Simulation summary

At the HSE12s level, the (010) surface of SrAgAl2Si [Imm2] (10.9 Å film) (remark: doubtful: it includes the strain energy of another functional's geometry) shows a γ_surf of 0.9 J/m².

According to DFT (PBEsol), the (10-10) surface of MgCu2 [P63/mmc] (4.3 Å film) has a γ_surf of 1.3 J/m².

At the PET-OMat-S (machine-learned potential) level, the (0001) surface of Ba3AlN3 [P63/m] (11.1 Å film) shows a γ_surf of 0.4 J/m².

According to r2SCAN+SOC, a (010)-oriented surface of HfNb2P [Cmcm, No. 63] (9.8 Å film) (remark: doubtful: it includes the strain energy of another functional's geometry) has a γ_surf of 2.4 J/m².

According to DFT (PBEsol), the (10-10) surface of NiAl6 [R-3] (10.5 Å film) has a γ_surf of 1.1 J/m².

According to DFT (PBEsol), a (001)-oriented surface of TiSi2-type titanium digermanide (10.9 Å film) has a γ_surf of 1.8 J/m².

According to HSE06 hybrid DFT, a (311)-oriented surface of PtAg3 [Pm-3m, No. 221] (7.3 Å film) (remark: doubtful: it includes the strain energy of another functional's geometry) has a γ_surf of 1.2 J/m².

According to DFT-LDA, a (100)-oriented surface of In5P2As3 [I-4m2, No. 119] (6.4 Å film) (remark: doubtful: it includes the strain energy of another functional's geometry) has a γ_surf of 0.7 J/m².

According to SevenNet-l3i5 (machine-learned potential), a (110)-oriented surface of Hf4TiN5 [I4/m, No. 87] (10.0 Å film) has a γ_surf of 1.9 J/m².

According to mBEEF, the (110) surface of PbS2 [Pa-3] (9.7 Å film) (remark: doubtful: it includes the strain energy of another functional's geometry) has a γ_surf of 0.3 J/m².

At the r2SCAN+SOC level, a (10-10)-oriented surface of ScPt3Al2 [P6_3/mmc, No. 194] (11.1 Å film) (remark: doubtful: it includes the strain energy of another functional's geometry) shows a γ_surf of 2.0 J/m².

According to r2SCAN meta-GGA, the (001) surface of Ag4Zn2Ga5 [C2/m] (12.6 Å film) has a γ_surf of 0.9 J/m².

According to DFT (PBEsol), the (001) surface of EuH2 [Pnma] (3.5 Å film) has a γ_surf of 0.8 J/m².

According to HSE06 hybrid DFT, a (100)-oriented surface of KMnTe2 [I-4m2, No. 119] (8.5 Å film) (remark: doubtful: it includes the strain energy of another functional's geometry) has a γ_surf of 0.2 J/m².

At the DFT (PBEsol) level, a (100)-oriented surface of LiSrBi [Pnma, No. 62] (4.0 Å film) (remark: doubtful: the cells may differ in a second way, such as a distortion that only some of them made, so their differences needn't come from the stated change) shows a γ_surf of 0.6 J/m².

According to HISS, a (11-20)-oriented surface of BaVAsO6 [P312, No. 149] (10.0 Å film) (remark: doubtful: it includes the strain energy of another functional's geometry) has a γ_surf of 0.1 J/m².

At the r2SCAN meta-GGA level, a (11-20)-oriented surface of MgSnCoF6 [P312, No. 149] (8.0 Å film) shows a γ_surf of 0.4 J/m².

At the HSE06 hybrid DFT level, the (100) surface of LaPt2Ge [Pnma] (7.6 Å film) (remark: doubtful: it includes the strain energy of another functional's geometry) shows a γ_surf of 1.4 J/m².

According to r2SCAN meta-GGA, a (10-10)-oriented surface of magnesium nitride [P6_3/mmc, No. 194] (6.0 Å film) has a γ_surf of 1.4 J/m².

According to HSE12s, a (001)-oriented surface of MgLa2 [Cmcm, No. 63] (11.4 Å film) (remark: doubtful: it includes the strain energy of another functional's geometry) has a γ_surf of 0.8 J/m².

At the r2SCAN meta-GGA level, a (110)-oriented surface of Sc5CoGa4 [P4/mmm, No. 123] (4.5 Å film) shows a γ_surf of 1.3 J/m².

At the HSE06 hybrid DFT level, a (11-20)-oriented surface of Sr2NiGe [R3m, No. 160] (8.4 Å film) (remark: doubtful: it includes the strain energy of another functional's geometry) shows a γ_surf of 0.7 J/m².

At the DFT (PBEsol) level, the (100) surface of Ca2Al3 [Fdd2] (12.7 Å film) shows a γ_surf of 1.0 J/m².

According to HSE06 hybrid DFT, a (101)-oriented surface of NbV4Pt5 [P4/mmm, No. 123] (10.7 Å film) (remark: doubtful: it includes the strain energy of another functional's geometry) has a γ_surf of 2.8 J/m².